Simulation summary

With LAK on r2SCAN geometries, we obtain for an O atom (of a hydroxyl; neighbours Ga at 1.89 Å (which has 4 O), Zn at 2.10 Å (3 O), Zn at 2.44 Å (5 O); H at 0.995 Å; 1.0 Å from the defect) at an O vacancy holding two H (charge +2; as one H on metal and a hydroxyl; the missing O was bonded to 4 Zn; nearest metals Zn at 1.9 Å, Zn at 2.0 Å, Zn at 2.4 Å, Zn at 2.7 Å and Zn at 3.5 Å) in amorphous gallium zinc oxide with an atomic Ga:Zn ratio of 1:5 (remark: such values missed their lab check; a learned potential made the glass) a ¹⁷O quadrupole coupling constant (C_Q) of -5.25 MHz and an asymmetry parameter η of the electric field gradient tensor of 0.62.
With DLPNO-CCSD(T)/CBS//B3LYP-D4 plus ωB97M-V/SMD solvation, we obtain for the wet hydrolysis step breaking the Si–C bond of Si(OH)$_3$–CH$_2$F, a low-k film cluster model with or without prior plasma exposure (3 further explicit waters, in pure water, associative path) (remark: this method missed its lab check) a free energy of activation ΔG$_{act}$ (25 °C, max. rise from reactants or any prior minimum) of 189.0 kJ/mol and a log10 of the pseudo-first-order Eyring rate constant per bond in s⁻¹ at 25 °C in pure water of -20.3.
With HISS, we obtain for Hf at the Mg position (Hf$_\text{Mg}$) in rock-salt MgO (net spin 1 μB at charge +1 and 2 μB at charge 0) (remark: such values missed their lab check) a vertical optical transition energy for electron ionization at q = 0 of 2.01 eV and a vertical photoluminescence energy for hole capture at charge 0 of 5.80 eV.
Calculations on an O atom (bonded to 2 Ga and 1 Zn at 1.83 to 2.01 Å) in amorphous gallium zinc oxide with an atomic Ga:Zn ratio of 5:1 (defect-free, quenched sample 7) with r2SCAN with semicore states (remark: such values missed their lab check; a learned potential made the glass) yield a ¹⁷O quadrupole coupling constant (C_Q) of 6.37 MHz.
Calculations on K diffusing by the vacancy mechanism in orthorhombic TiSi (space group Pnma) (on Si's site, paired with a vacancy of Si, axes b < c < a) with RPBE on r2SCAN geometries (remark: not checked against measurements; an upper bound; activation energies built on it missed their lab check) yield a migration energy along [010] of 2.21 eV, an upper bound on the migration barrier within the (100) plane of 4.07 eV, an upper limit on the migration energy for diffusion in all three dimensions of 4.26 eV and a highest saddle-point energy for solute jumps, relative to the most stable solute–vacancy pair of 2.19 eV.
With PBEsol, we obtain for the Sn–vacancy complex (Sn$_\text{Si}$–V$_\text{Si}$) in zinc-blende SiC (in the lowest form on its migration path) (remark: not checked against measurements) an algebraically smallest eigenvalue of P$_{ij}$, the elastic dipole tensor, in the +1 charge state with E$_F$ at the valence-band edge (positive if the crystal expands) of -17.1 eV, an intermediate principal value of the force dipole tensor (elastic dipole, positive for dilation of the crystal) in the +1 charge state, E$_F$ at the valence band top of -6.7 eV and a maximum principal elastic dipole, charge +1, E$_F$ − E$_{VBM}$ = 0 (positive for expansion) of 13.7 eV.
With r2SCAN, we obtain for the Ti–H complex (Ti$_\text{Hf}$–H$_\text{i}$) in ferroelectric orthorhombic HfO$_2$ (charge +2, C1 symmetry, local vibrational mode: the highest of 3, mainly a stretch of O-H) a change in harmonic wavenumber upon deuteration at the defect's H site of -966.7 cm⁻¹, a harmonic frequency ratio r = ω(H)/ω(D) for deuterium substitution of the defect's hydrogen of 1.375 and a change in harmonic vibrational frequency on ¹⁸O labelling of one ¹⁶O lying 0.97 Å from the H of the defect of -11.2 cm⁻¹.
With dielectric-dependent range-separated hybrid r2SCAN, we obtain for an adatom of Cl on free-standing monolayer ZrNCl (β) (remark: a further charge may be stable) a most positive stable charge state of 0.00 e and a most negative stable charge state of -1 e.
Calculations on Bi at the bcc Mo Σ17 (530)[001] symmetric tilt grain boundary (most stable site, one solute atom per 0.87 nm²) with r2SCAN yield a minimum Bi-Mo distance from the solute of 2.79 Å, a q$_{Bader}$ of the Bi solute of -0.31 e and a Voronoi atomic volume of segregated Bi of 19.1 Å^3.
With RPBE, we obtain for an ordered alloy with B on 1 of 8 In sites in InP (space group F-43m) (neutral In7BP8 cell of symmetry F-43m, in tension along [111], other stresses relaxed) (remark: not checked against measurements; the structure may change to another form before the highest stress; earlier instabilities weren't tested; the guest probably rearranges at a first, lower peak) an ideal tensile strength (a later, higher peak of the true stress) of 7.80 GPa.
With rev-vdW-DF2 with HSE06 band edges, we obtain for Ir on Ta's site in Aurivillius-phase SrBi2Ta2O9 (space group Cmc21) (with the pure elements as reservoirs) (remark: not checked against measurements) a defect formation energy E^f for a mid-gap Fermi level of 8.36 eV and an energetically most favorable charge state, Fermi level halfway between VBM and CBM of 0.00 e.
Calculations on Ga at the Ti position (Ga$_\text{Ti}$) in hexagonal TiB$_2$ (space group P6/mmm) (rich limits set by the pure elements or spontaneous vacancies, ignoring other compounds) with r2SCAN (remark: not checked against measurements; may not be converged with the cell's size) yield a dissolution energy of Ga from bulk Ga (Ti-rich) of 5.62 eV and a dissolution energy of Ga from bulk Ga (B-rich) of 2.25 eV.
Calculations on interstitial H (charge +1; 8.3 Å into the Si0.5Ge0.5 from the interface; nearest its centre are H at 0.0 Å, Si at 1.6 Å and Ge at 1.7 Å) in a stack of commensurately grown Si$_{0.5}$Ge$_{0.5}$ on the (001) surface of silicon with PBEsol on HSE06 geometries (remark: atoms' shifts narrowly missed their lab check; one small model of the interface) yield a defect-induced initial-state Si 2p CLS of a single atom at 1.6 Å from the centre of the defect of 0.66 eV, a defect-induced initial-state Ge 2p CLS of a single atom at 1.7 Å from the centre of the defect of 0.83 eV, a defect-induced initial-state Ge 2p CLS of a single atom at 2.9 Å from the centre of the defect of 0.26 eV, an initial-state contribution to the defect-induced Si 2p binding-energy shift ΔE$_B$, averaged over 2 atoms at a distance of 3.0 Å from the defect center of 0.32 eV, a defect-induced initial-state Si 2p CLS of a single atom at 3.1 Å from the centre of the defect of 0.30 eV and a defect-induced initial-state Si 2p CLS of a single atom at 3.2 Å from the centre of the defect of 0.29 eV.
With harmonic transition-state theory on optB88-vdW//rev-vdW-DF2, we obtain for loss of the cyclo-CH$_2$CH$_2$CHCHCH$_2$CHCHCH ligand from Pt(cyclo-CH$_2$CH$_2$CHCHCH$_2$CHCHCH)(CH$_3$)$_2$* to the Pt(111) surface, leaving Pt(CH$_3$)$_2$* (remark: the same calculation in rev-vdW-DF2 missed its lab check on barriers) a log10(k$_{rev}$/s⁻¹) at 300 °C, per site at unit coverages of 5.0.
With PBEsol ΔSCF on r2SCAN+rVV10 geometries, we obtain for an O atom (in a molecule with no bond to the surface; bonded to H and O; donating an H bond to N; one of 2 alike) of intact adsorbed H2O2 on β-Si$_3$N$_4$(0001) (6.0 NH$_2$/nm², 6.0 NH/nm²) (coverage 0.67 per nm²) (remark: its lab check passed, but had no case like this; less sure, as electrons probably drifted into a level that the hole pulls down) an E$_B$(O 1s) (adsorbate-free surface E$_{vac}$ = 0, calibrated to one experimental line) of 536.70 eV.
With ωB97M-V/SMD//B3LYP-D4 with no outer waters, we obtain for the aqueous conversion of [Ce(C2H6O2)(H2O)6]³⁺ (distorted square antiprismatic, doublet, ligand bound by 2 alcohol OH, protonated at coordinated alcohol O ×2) to [Ce(C2H6O2)(H2O)7]³⁺ (square antiprismatic, doublet, ligand bound by 1 alcohol OH, protonated at alcohol O and coordinated alcohol O) (balanced by liquid water; ligand, in any protonation state: ethylene glycol) (remark: not checked against measurements) a standard Gibbs free energy change at 25 °C of 11.3 kJ/mol.
Calculations on the cleavage by aqueous HF of the Si–N bond of SiF$_2$-NH in cyclic SiF$_2$NH(SiH$_2$NH), a cluster model for silicon nitride (3 further explicit waters, etchant at 1 mol/L, a second alternative to the lowest path found, associative path) with ωB97M-V/SMD//B3LYP-D4 (remark: this method missed its lab check; ωB97M-V's Si-N barriers are far below those from measured etch rates) yield a free energy of activation ΔG$_{act}$ (25 °C, max. rise from reactants or any prior minimum) of 68.7 kJ/mol.
With optB86b-vdW on r2SCAN geometries, we obtain for interstitial Sb (Sb$_\text{i}$) diffusion in hexagonal NbB$_2$ (space group P6/mmm) (remark: not checked against measurements) a migration barrier within the (001) plane of 1.91 eV, an upper limit on the migration energy for diffusion in all three dimensions of 4.20 eV, a highest saddle-point energy along the Sb diffusion path relative to bulk Sb of 15.41 eV, a relative energy of the true interstitial configuration, referenced to the most stable configuration with the atom on a host site of 0.37 eV and a migration barrier for purely interstitial diffusion, without occupying a host lattice site of 4.09 eV.
With optB86b-vdW on r2SCAN geometries, we obtain for Ta diffusing by the vacancy mechanism in cubic RuSi (space group Pm$\bar{3}$m) (on Ru's site, paired with a vacancy of Ru) (remark: not checked against measurements; an upper bound; activation energies built on it missed their lab check) a migration barrier in all three dimensions of 3.19 eV and a highest saddle-point energy for solute jumps, relative to the most stable solute–vacancy pair of 2.44 eV.
With rev-vdW-DF2, we obtain for the reaction HCOOH* → HCO* + OH* on Rh(111) precovered with 1.9 acac per nm² (1.57 nm² cell, acac: acetylacetonate) (remark: this method missed its lab check on clean surfaces' barriers) an intrinsic activation energy of the surface step, from the adsorbed reactant of 0.38 eV and a reverse barrier referenced to the products adsorbed separately of 0.45 eV.
Calculations on the H interstitial at SiO$_2$/polar GaN interfaces (4.8 Å into the GaN from interface 2, the N face, (000-1), of GaN against SiO2, bonded to 1 N at charge +1, bonded to 3 Ga at charge -1, Fermi level at the VBM of GaN, against H2 molecules) with r2SCAN (remark: one site in one model; not checked against measurements) yield a ΔE$_f$, charge state +1 of -0.10 eV, a ΔE$_f$, charge state 0 of 2.90 eV and a ΔE$_f$, charge state -1 of 4.35 eV.
With HSE06, we obtain for V_O with 2 added F near the a-SiO$_2$/a-InGaZnO$_4$ interface (0.3 Å into the amorphous SiO2 from interface 1) (remark: one site in one model; a nearby site is lower; a lower state of another sort isn't counted; not checked against measurements) a dissociation energy into 2 separate interstitial F atoms 3.8 Å into amorphous SiO$_2$ (positive if bound), Fermi level at the valence band maximum of amorphous InGaZnO$_4$ of 4.66 eV.
With DD-PBE0 on HSE06 geometries, we obtain for Ga on Zr's site in monoclinic ZrO2 (space group P21/c) (charge 0, spin 1/2, about C1 symmetry, nucleus: Zr with 7 O at 2.05 to 2.29 Å, 2.29 Å from the atom with the most spin) (remark: a lower, rearranged state exists) a ⁹¹Zr quadrupole coupling constant C$_Q$ of -35.1 MHz and a net unpaired spin inside the atomic Voronoi polyhedron of -0.012 electrons.
Calculations on the reaction Si-N + HCl → Si-Cl + H-N of one molecule with one Si-N bond in Si$_4$O$_5$N$_2$ in the amorphous state (at one 1.73 Å bond picked as typical, with the attacked Si bonded to 2 O and 2 N, and the leaving N to 3 Si at angles of 123° and 125° to the bond) with r2SCAN+rVV10 (remark: a learned potential made the glass) yield a ΔE$_{ZPE}$ (free gas + empty glass → pre-reactive complex) of 0.07 eV.